Calculated properties

crystal, space group, case, theory, remark, E_f [eV]
Ag3Cu2Al3, P3m1, "neutral copper-site vacancy (next to 3 Ag and 9 Cu), 32 atoms per supercell, pure elements as reference", MACE-MPA-0 (machine-learned potential), -, 0.8
HfZrGa6, P4/mmm, "neutral gallium-site vacancy (next to 8 Ga, 2 Hf and 2 Zr), 32 atoms per supercell, pure elements as reference", HSE06, doubtful: it includes the strain energy of another functional's geometry, 0.3
Mo3VS6Se2, Pm, "neutral Se vacancy (next to 1 Mo and 2 V), 24-atom cell, from the pure elements", r2SCAN+D3(BJ), -, 2.2
Ba2TiMoO6, I4/mmm, "neutral boron in an interstitial position, 30 atoms per supercell, pure elements as reference", r2SCAN, -, 6.8
WMnFeAl, F-43m, "neutral manganese on the tungsten site, 32 atoms per supercell, pure elements as reference", r2SCAN, "doubtful: the run may have ended in a false, metastable or unconverged electronic or spin state", 2.9
ScIn7N8, C2/m, "neutral nitrogen-site vacancy (site 1 of 4), 32 atoms per supercell, pure elements as reference", r2SCAN+D3(BJ)-ATM, -, 2.7
V4W3Cr, P4/mmm, "neutral V vacancy (14-fold site), 32-atom cell, from the pure elements", MS-PBEl, doubtful: it includes the strain energy of another functional's geometry, 4.2
Zr4Ni7Ge6, Im-3m, "neutral zirconium-site vacancy, 34 atoms per supercell, pure elements as reference", r2SCAN+rVV10, -, 3.1
Na2BeGeAs2, P3m1, "neutral germanium interstitial, 54 atoms per supercell, pure elements as reference", PBEsol, -, 2.2
InGa3Al3Sb7, Imm2, "neutral gallium-site vacancy (site 1 of 3), 28 atoms per supercell, pure elements as reference", PET-OMAD-S (machine-learned potential), -, 2.3
Zr4Au3In, P4/mmm, "neutral In-on-Zr antisite, 32-atom cell, from the pure elements", PBEsol, -, 0.5
Sc3Pt2Ag3, P31m, "neutral silver-site vacancy, 24 atoms per supercell, pure elements as reference", PBEsol, -, 1.3
Hf4C2SiGe, P-6m2, "neutral silicon-site vacancy, 32 atoms per supercell, pure elements as reference", PET-MAD-S 1.6 (machine-learned potential), -, 1.6
CaAu6Ga2, P-31m, "neutral Ga interstitial, 27-atom cell, from the pure elements", r2SCAN, -, 0.2
LaPt3Al2, Cmcm, "neutral La-on-Al antisite, 24-atom cell, from the pure elements", r2SCAN, -, 1.9
Zr2InSn, P4/mmm, "neutral tin-site vacancy, 32 atoms per supercell, pure elements as reference", MS-B86bl, doubtful: it includes the strain energy of another functional's geometry, 2.6
Na2PdH4, I4/mmm, "neutral sodium-site vacancy, 28 atoms per supercell, pure elements as reference", MS1, doubtful: it includes the strain energy of another functional's geometry, 3.7
Sc2Pt3Al, R-3m, "neutral aluminum on the platinum site, 24 atoms per supercell, pure elements as reference", HSE06, doubtful: it includes the strain energy of another functional's geometry, 0.8
Cs2NaCrF6, Fm-3m, "neutral chromium-site vacancy, 40 atoms per supercell, pure elements as reference", PBEsol, -, 8.8
LaPt3B, Pm, "neutral platinum-site vacancy (12-fold site), 30 atoms per supercell, pure elements as reference", PET-OMAD-S (machine-learned potential), -, 2.0
CaMnFeGe2, I-4m2, "neutral hydrogen in an interstitial position, 25 atoms per supercell, pure elements as reference", r2SCAN, -, 0.2
Hf3Zr2CN4, R3m, "neutral Zr vacancy (site 1 of 2), 30-atom cell, from the pure elements", r2SCAN, -, 2.5
Si5Ge2Sn3, Imm2, "neutral germanium-site vacancy (next to 4 Sn), 30 atoms per supercell, pure elements as reference", LDA, doubtful: it includes the strain energy of another functional's geometry, 1.4
Au8Ag3Ga2, Cmmm, "neutral silver-site vacancy (10-fold site), 26 atoms per supercell, pure elements as reference", PBEsol, -, 0.7